First-principles data

| compound | symmetry | theory | mean Bader basin volume (Fe) [Å³] | mean Bader basin volume (Ru) [Å³] | mean Bader basin volume (Ir) [Å³] |
|---|---|---|---|---|---|
| FeRu4Ir4 | I4/mmm, tetragonal | DFT-r2SCAN | 9.7 | 13.0 | 15.4 |